First-principles data

α-Zr, neutral interstitial hydrogen atom, 36-atom cell, from the pure elements by rSCAN (remark: doubtful: it includes the strain energy of another functional's geometry) → formation energy -0.49 eV
TiWTa2Si4 [Pmm2, #25], neutral tantalum vacancy defect (next to 6 Si, 2 Ta and 4 W), 32-atom cell, from the pure elements by PET-OMAD-S (machine-learned potential) → formation energy 2.11 eV
VMoB4 [Pmmm], neutral V-on-Mo antisite, 24-atom cell, from the pure elements by DFT-PBEsol → formation energy -1.40 eV
Cu5Ca [P6/mmm, #191], neutral calcium vacancy defect, 36-atom cell, Cu-rich by PET-MAD-S 1.6 (machine-learned potential) → formation energy 2.12 eV